Crystal	Symmetry	Case	Method	Remark	Result
Hf3Zr3Ge2N	P31m	1:1 superlattice	PBEsol	-	density of states within about 0.4 eV of the Fermi level 0.787 states/eV per atom; highest zone-centre vibration of the computed cell 407.8 cm⁻¹
Ta4ReWCr2	Pmm2	-	r²SCAN	-	density of states within about 0.4 eV of the Fermi level 0.727 states/eV per atom
VSeS	P3m1	3:3 superlattice	MS1	-	density of states within about 0.4 eV of the Fermi level 0.486 states/eV per atom; spin polarisation near the Fermi level 60.30 %; largest spin moment on one atom 1.245 μB
Ti3Al intermetallic	Pmmn	-	rMS-RPBEl	-	density of states within about 0.4 eV of the Fermi level 0.975 states/eV per atom
Nb3Ti2Mo2 intermetallic	R-3m	-	HISS	-	density of states within about 0.4 eV of the Fermi level 0.803 states/eV per atom
ordered ZrMo0.5W0.5Se4	Pm	1:1 superlattice	v2-sregTM	-	density of states within about 0.4 eV of the Fermi level 0.554 states/eV per atom
titanium niobium platinum silicide (TiNbPt2Si2)	Pmc21	1:1 superlattice	WC	doubtful: the average over energy may be far from the value at the Fermi level itself, and can even change the other way	density of states within about 0.4 eV of the Fermi level 0.550 states/eV per atom
CaLaGa4 intermetallic	F-43m	-	PBEsol	-	density of states within about 0.4 eV of the Fermi level 0.534 states/eV per atom
TaTi	Pm-3m	1 + 1 superlattice	WC	-	density of states within about 0.4 eV of the Fermi level 1.815 states/eV per atom
Nb3TaTiMo2	R3m	1 + 1 superlattice	HSE06	-	density of states within about 0.4 eV of the Fermi level 0.814 states/eV per atom
A15 V3Si	Pm-3n	-	r2SCAN+SOC	-	density of states within about 0.4 eV of the Fermi level 1.181 states/eV per atom
Au2Ti intermetallic	Cmcm	-	mBEEF	-	density of states within about 0.4 eV of the Fermi level 0.636 states/eV per atom; spin polarisation near the Fermi level 16.30 %; largest spin moment on one atom 0.843 μB
TaNi3Al2 intermetallic	P4/mmm	-	r²SCAN	-	density of states within about 0.4 eV of the Fermi level 0.638 states/eV per atom
MgZrNi4 intermetallic	F-43m	-	HISS	-	density of states within about 0.4 eV of the Fermi level 0.403 states/eV per atom
Ir2NiPtCu6 intermetallic	Pm	-	HSE06	-	density of states within about 0.4 eV of the Fermi level 0.444 states/eV per atom
tetragonal Mo2B	-	-	PBEsol	-	density of states within about 0.4 eV of the Fermi level 0.644 states/eV per atom
TiMnV4Mo2 intermetallic	Pmmm	1:1 superlattice	r²SCAN	-	density of states within about 0.4 eV of the Fermi level 1.048 states/eV per atom
Pb3NBi	P63/mmc	-	LDA	-	density of states within about 0.4 eV of the Fermi level 0.337 states/eV per atom
CoCuPtAl2 intermetallic	Pmm2	1:1 superlattice	LDA	-	density of states within about 0.4 eV of the Fermi level 0.559 states/eV per atom
barium silver sulfide (BaAgS2)	Cmcm	-	HSE06	-	density of states within about 0.4 eV of the Fermi level 0.271 states/eV per atom
ordered ZnSi0.5Ge0.5P2	Pc	2:2 superlattice	LDA	-	density of states within about 0.4 eV of the Fermi level 0.152 states/eV per atom
damiaoite (PtIn2)	-	-	BLYP	-	density of states within about 0.4 eV of the Fermi level 0.388 states/eV per atom
VMo2 intermetallic	P-3m1	-	OFR2	-	density of states within about 0.4 eV of the Fermi level 0.628 states/eV per atom
orthorhombic PdSn	-	-	SOGGA11	-	density of states within about 0.4 eV of the Fermi level 0.269 states/eV per atom